{"compound": "α-Al2O3", "space_group": "R-3c", "system": "interstitial Ta, net spin 1 μB at charge +2 and 2 μB at charge +1", "method": "HSE06 + one-dimensional multiphonon theory", "remark": "one charge is never the lowest (negative U); other routes probably dominate; such values missed their lab check badly, and real capture can be far faster", "direct MPE electron capture cross section at 300 K (initial charge +2) [cm²]": 2e-18, "direct MPE electron capture cross section at 150 K (initial charge +2) [cm²]": 2.8e-18, "direct MPE electron capture cross section at 450 K (initial charge +2) [cm²]": 2.8e-18, "direct multiphonon electron capture coefficient at 300 K for the defect in charge state +2 [cm³/s]": 3.7e-11, "activation energy of the electron capture cross-section near 300 K, charge state +2 [eV]": 0.01}
{"compound": "4H-SiC", "system": "vacancy-Sc pair (Va_Si–Sc_Si), h and k Si sites, moment 2 μB for q = -1 and 3 μB for q = -2, metastable structure for q = -1", "method": "DD-r2SCAN + one-dimensional multiphonon theory with HSE06 coupling", "remark": "the same atoms are lower as another defect; may be a broken-symmetry spin state; the spin is unsure; the pair isn't bound at some charges; other routes probably dominate; such values missed their lab check badly, and real capture can be far faster", "σp (direct multiphonon, 300 K, q = -2) [cm²]": 1.2e-24}
{"compound": "monoclinic HfO2", "space_group": "No. 14", "system": "Si-Nb pair (Si_Hf–Nb_Hf), spin-polarized, total moment 1 μB at charge state -2 and 2 μB at charge state -3", "method": "r2SCAN + one-dimensional multiphonon theory with HSE06 coupling", "remark": "may be a broken-symmetry spin state; the pair isn't bound at some charges; such values missed their lab check badly, and real capture can be far faster", "direct MPE electron capture cross section at 300 K (initial charge -2) [cm²]": 3.2e-21}
{"compound": "wurtzite GaN", "space_group": "No. 186", "system": "vacancy-Be pair (Va_N–Be_Ga), spin-polarized, total moment 1 μB at charge state +1 and 0 μB at charge state 0", "method": "HISS + one-dimensional multiphonon theory with HSE06 coupling", "remark": "one charge is never the lowest (negative U); from an extrapolated curve; other routes probably dominate; such values missed their lab check badly, and real capture can be far faster", "σp (direct multiphonon, 300 K, q = 0) [cm²]": 3.1e-17}